bare Co(0001), surface Co atom (bonded to H and 9 Co, and to O of the adsorbate; 0.1 Å above the adsorbate-free surface's top heavy atom) beside the adsorbed product of the step OMe* → H2C=O* + H* (earlier: OMe is adsorbed alone), coverage 1.19 per nm² / r2SCAN ΔSCF on r2SCAN+rVV10 geometries (remark: the product may have lower forms; about the mean of a spin-split line) / XPS chemical shift of Co 2p3/2 from the substrate component -0.01 eV / ΔBE_initial(Co 2p3/2) vs. substrate peak -0.09 eV / final-state (screening) contribution to the Co 2p3/2 binding energy shift from the substrate line 0.08 eV